Q: What does hybrid DFT (HSE06) give for substitutional F at the O site in low-density amorphous InGaZnO4 (ρ = 5.53 g/cm³) (O site, original bond lengths 1.85 Å (Ga), 1.87 Å (Zn), 1.97 Å (Zn)) (remark: a learned potential made the glass; not checked against measurements; one site in one model; may include the glass's own relaxation)?
A: The Fermi level, counted upwards from the conduction band minimum, at which the ion takes two electrons and parts into a neutral O vacancy and a distant ion (charge +1) is 0.81 eV.